Computed values

When the vacancy–zinc complex (v_Al–Zn_Al) in aluminum nitride (charge 0, spin 1, about Cs symmetry, nucleus: Al with 4 N at 1.85 to 1.90 Å, 4.66 Å from the atom with the most spin, mean of 2 alike) is calculated with PBEsol on HSE06 geometries (remark: the ground state is unsure; may be spin-contaminated), the quadrupole coupling eQVzz/h of ²⁷Al is 3.47 MHz and the net spin on the atom (in its Voronoi cell) is -0.003 electrons.